Simulation summary

Calculations on the ligand transfer F* + SnCl2 → Cl* + SnFCl, which hands Cl to a top Hf atom (originally bonded to 5 F and 3 O) on fluorinated m-HfO2(-111), F areal density 18.3 × 10¹⁴ cm⁻² (cell area 1.31 nm²) with r2SCAN+rVV10 (remark: this method missed its lab check on barriers; a lower path may exist; the barrier may be largely the molecule's release from another site; the product has a lower form; the products lie above the transition state; the saddle covers only part of the step; the starting site has a lower form; the surface is metastable, as it has a lower form) yield an overall activation energy with desorption included, taken as the largest climb from any state to a later one of 3.51 eV.
Calculations on S on O's site next to Sn on Si's site in α-quartz SiO2 in P3221 (net spin 1 μB at charge +3 and 0 μB at charge +2, in a metastable form at charge +2) with HSE (remark: it has rearranged away from the named sites; one charge is never the lowest (negative U); an unsure charge correction) yield a triple donor level (3+/2+) above Ev of 1.61 eV and a triple donor level (3+/2+) below Ec of 6.21 eV.
Calculations on interstitial Li at the 30° Shockley partial in elemental silicon in Fd-3m, No. 227 (Burgers vector 1/6⟨112⟩, line along ⟨110⟩, glide plane (111), core structure: glide set, with its core atoms paired along the line, one defect per 15.4 Å of line) with HSE06 on r2SCAN geometries (remark: the same calculation in r2SCAN missed its lab check) yield a defect–dislocation binding energy at EF = EV + 0.16 eV, positive for attraction of 0.44 eV and a defect–dislocation binding energy at EF = EV + 1.11 eV, positive for attraction of 0.44 eV.
Calculations on the reaction Ru(CH2CHCH2)2(cod)* → Ru(CH2CHCH2)(cod)* + CH2CHCH2* on Ru(0001) precovered with 7.5 O per nm² (1.59 nm² cell, cod: 1,5-cyclooctadiene) with rev-vdW-DF2 (remark: the saddle is mainly another motion than the bond's breaking) yield a r(Ru···C) of the scissile bond in the transition structure of 2.60 Å, a rigid-slab imaginary frequency at the first-order saddle point, given as a positive number of 93 cm⁻¹, a net Bader charge of the adsorbate at the transition state of 0.53 e and a zero-point energy correction to the forward activation energy of -0.05 eV.